| crystal | space group | functional | remark | result |
|---|---|---|---|---|
| Pm-3m FeCo(110) on Pmmn CuTe(001) | - | r2SCAN+rVV10 | - | separation work 1.34 J/m²; shortest distance across the interface 2.58 Å; contact potential 0.356 eV |
| film of orthorhombic KAs(001) on hexagonal GdInO3(10-10) | - | r2SCAN+rVV10 with HSE06 band edges | 4f levels left out | Ev(film) - Ev(substrate) 2.42 eV; Ec(film) - Ec(substrate) 0.225 eV |
| monolayer HfSe2 on HfN(100) | - | r2SCAN+rVV10 with HSE06 band edges | this method failed a lab check: a barrier's change between two contacts, against spectra | n-type Schottky barrier height 0.129 eV; p-type Schottky barrier height 1.01 eV |
| Mo0.75W0.25S2 on InSe | - | HSE06 with r2SCAN's spin-orbit shift | - | calculated Eg(bottom layer) 2.39 eV; calculated Eg(top layer) 2.06 eV |
| hexagonal Re(0001) deposited on t-ZrO2(101) | - | r2SCAN+rVV10 | this method failed a lab check: work of separation | separation work 1.67 J/m² |
| hexagonal AuSn(10-10) deposited on cubic SrTiO3(100), fit 2 | - | r2SCAN+rVV10 | this method failed a lab check: work of separation | separation work 0.739 J/m² |
| Pm-3m NbRh3(100) on Cmc21 Ca3Ti2O7(100) | - | r2SCAN+rVV10 | - | shortest distance across the interface 2.01 Å; interfacial dipole 3.30 eV |
| film of cubic RbH(100) on hexagonal InN(10-10), fit 2 | - | r2SCAN+rVV10 with HSE06 band edges | - | Ev(film) - Ev(substrate) -0.890 eV; Ec(film) - Ec(substrate) 2.33 eV |
| orthorhombic HfSi(110) deposited on fcc Cu(100), fit 3 | - | r2SCAN+rVV10 | - | separation work 2.94 J/m²; shortest distance across the interface 2.35 Å; contact potential -0.518 eV |
| hexagonal ScB2(0001) deposited on monoclinic Sr2B2O5(001), fit 3 | - | r2SCAN+rVV10 | - | shortest distance across the interface 1.46 Å; interfacial dipole 2.09 eV |
| t-ZrO2(001) deposited on orthorhombic Sn2S3(001) | - | r2SCAN+rVV10 | - | separation work 0.546 J/m²; shortest distance across the interface 2.32 Å; interfacial dipole -0.0376 eV |
| bilayer As2S3 | - | r2SCAN+rVV10 | this method failed a lab check: work of separation | interfacial work of separation 0.264 J/m² |
| Imma BaAg2(112) on Pnma LaYO3(001) | - | r2SCAN+rVV10 | this method failed a lab check: work of separation | separation work 0.971 J/m² |
| BaSn0.25Ti0.75O3–BaSnO3 heterointerface (substrate: SrHfO3(001)) | - | a dielectric-dependent hybrid + spin-orbit coupling | this method failed a lab check: barrier for electrons | Ec(second layer) - Ec(first layer) -0.676 eV |
| GaSe on Mo0.75W0.25Se2 | - | HSE06 with r2SCAN's spin-orbit shift | - | calculated Eg(bottom layer) 1.78 eV; calculated Eg(top layer) 2.98 eV |
| orthorhombic LaYO3(100) deposited on matlockite-type PbBrF(001) | - | r2SCAN+rVV10 | - | separation work 0.563 J/m²; shortest distance across the interface 2.21 Å; interfacial dipole -1.53 eV |
| P42/mnm TiO2(110) on Cmc21 Ag2GeS3(010) | - | r2SCAN+rVV10 with HSE06 band edges | - | Ev(film) - Ev(substrate) -2.18 eV; Ec(film) - Ec(substrate) -0.425 eV |
| P-3m1 CaMg2As2(10-11) on P63mc ZnO(10-10) | - | r2SCAN+rVV10 with HSE06 band edges | - | Ev(film) - Ev(substrate) 2.26 eV; Ec(film) - Ec(substrate) 1.58 eV |
| delafossite PtCoO2(0001) deposited on InSe(0001) [P-6m2], fit 2 | - | r2SCAN+rVV10 | - | shortest distance across the interface 2.37 Å; interfacial dipole 0.498 eV |
| cubic Laves phase YRh2(110) deposited on monoclinic Ba2TiO4(10-1) | - | r2SCAN+rVV10 | - | shortest distance across the interface 2.16 Å; interfacial dipole 2.00 eV |
| film of cubic LiBr(100) on tetragonal Tb2O2Te(102) | - | r2SCAN+rVV10 with HSE06 band edges | 4f levels left out | Ev(film) - Ev(substrate) -3.33 eV; Ec(film) - Ec(substrate) 1.04 eV |
| P-62m Pd2Si(10-10) on Im-3m Cs(110) | - | r2SCAN+rVV10 | - | separation work 1.03 J/m²; shortest distance across the interface 3.29 Å; contact potential 2.60 eV |
| Fm-3m NaCl(100) on F-43m GaAs(110), fit 2 | - | r2SCAN+rVV10 with HSE06 band edges | - | Ev(film) - Ev(substrate) -3.67 eV; Ec(film) - Ec(substrate) 1.71 eV |
| InGaAs (In fraction 0.6875)–InAlAs (In fraction 0.375) heterointerface (substrate: In0.5Al0.5As(001)) | - | HSE06 + spin-orbit coupling | - | Ec(second layer) - Ec(first layer) 0.803 eV; Ev(first layer) - Ev(second layer) 0.347 eV; calculated Eg(first layer) 0.479 eV; calculated Eg(second layer) 1.63 eV |
| layered LiNbO2(0001) deposited on orthorhombic P2O5(100) | - | r2SCAN+rVV10 | - | separation work 0.358 J/m²; shortest distance across the interface 1.88 Å; interfacial dipole -1.96 eV |
| film of hexagonal K3P(10-10) on orthorhombic GdScO3(110), fit 2 | - | r2SCAN+rVV10 with HSE06 band edges | 4f levels left out | Ev(film) - Ev(substrate) 2.03 eV; Ec(film) - Ec(substrate) -3.38 eV |
| rock-salt ThGe(100) deposited on monoclinic Ga2S3(010) | - | r2SCAN+rVV10 | - | shortest distance across the interface 2.29 Å |
| Cmcm La3TaO7(110) on F-43m GaAs(111)A, fit 2 | - | r2SCAN+rVV10 with HSE06 band edges | - | Ev(film) - Ev(substrate) -2.78 eV; Ec(film) - Ec(substrate) 0.838 eV |
| B1 MgO(100) deposited on trigonal Te(10-10) | - | r2SCAN+rVV10 | - | separation work 0.350 J/m²; shortest distance across the interface 3.00 Å; interfacial dipole -0.168 eV |
| I-42d CuBSe2(101) on P63/mmc MoTe2(0001) | - | r2SCAN+rVV10 with HSE06 band edges | - | Ev(film) - Ev(substrate) 0.283 eV; Ec(film) - Ec(substrate) 1.42 eV |
| tetragonal CoZn3 | I4/mmm | DFT-r2SCAN | - | incompressibility 131 GPa |
| 1L-HfS2/1L-HfSe2 | - | r2SCAN+rVV10 with HSE06 band edges | - | Ec(top layer) - Ec(bottom layer) -0.119 eV |